Calculated properties

## ZrZn2Ga in P4/mmm, neutral Zn-on-Ga antisite, 32-atom cell
DFT-PBEsol results
density of states within about 0.4 eV of the Fermi energy: 0.359 states/eV per atom

## Al₄HfZrC₅ in R3m
optB88-vdW results
density of states within about 0.4 eV of the Fermi energy: 0.150 states/eV per atom

## Pt₃PdGe₂Si₂ in Pm, As on the Si site (As_Si) (next to 1 Pd and 5 Pt), doped with 25% arsenic
DFT-PBEsol results
density of states within about 0.4 eV of the Fermi energy: 0.297 states/eV per atom

## Fe2Sc3InS8 in R-3m
DFT-PBEsol results
remark: doubtful
density of states within about 0.4 eV of the Fermi energy: 0.457 states/eV per atom
spin polarization P close to the Fermi level: -96.17 %

## ordered Mg₀.₅Cd₀.₅Se₀.₂₅Te₀.₇₅ in Pmmm, neutral Se vacancy (V_Se), cell size N_atoms = 32
AM05 results
density of states within about 0.4 eV of the Fermi energy: 0.112 states/eV per atom

## ordered Zr₀.₇₅Ti₀.₂₅N in P4/mmm, P on the N site (P_N) (next to 1 Ti and 5 Zr), 1-in-16 replacement
DFT (LDA) results
density of states within about 0.4 eV of the Fermi energy: 0.395 states/eV per atom

## NiAl₇ in P-1, neutral Al-on-Ni antisite (Al_Ni), cell size N_atoms = 32
DFT-r2SCAN results
density of states within about 0.4 eV of the Fermi energy: 0.392 states/eV per atom

## IrWO5 in Amm2
vdW-DF2 results
density of states within about 0.4 eV of the Fermi energy: 0.280 states/eV per atom

## ordered Si₀.₅Ge₀.₃Sn₀.₂ in R3m, Sb on the Sn site (Sb_Sn) (next to 4 Si), doped with 16.7% antimony
optB88-vdW results
density of states within about 0.4 eV of the Fermi energy: 0.209 states/eV per atom

## ordered Hf₀.₆Zr₀.₄N in R-3m, neutral Hf vacancy (V_Hf) (site 1 of 2), cell size N_atoms = 30
DFT (LDA) results
density of states within about 0.4 eV of the Fermi energy: 0.252 states/eV per atom

## TiZr₂N₃ in P-3m1, neutral Zr vacancy (V_Zr), cell size N_atoms = 24
DFT-PBE results
density of states within about 0.4 eV of the Fermi energy: 0.336 states/eV per atom

## LaIBr in P-6m2, neutral Br-on-I antisite (Br_I), cell size N_atoms = 24
PBE+D3(BJ) results
remark: doubtful
density of states within about 0.4 eV of the Fermi energy: 0.854 states/eV per atom

## InAl3As4 in I4/mmm, Ge substituting for Al (site 2 of 2), 1 in 12
DFT-PBEsol results
density of states within about 0.4 eV of the Fermi energy: 0.400 states/eV per atom

## alpha′-Ag₃In in Pm-3m, Cd on the Ag site (Cd_Ag), 1-in-24 replacement
DFT-PBEsol results
density of states within about 0.4 eV of the Fermi energy: 0.302 states/eV per atom

## Sr₂N in R-3m, B on the N site (B_N), doped with 8.33% boron
DFT-PBEsol results
density of states within about 0.4 eV of the Fermi energy: 0.454 states/eV per atom

## HfTa₂C₃ in I4/mmm, Mn on the Hf site (Mn_Hf), 1-in-5 replacement
DFT-PBEsol results
density of states within about 0.4 eV of the Fermi energy: 0.332 states/eV per atom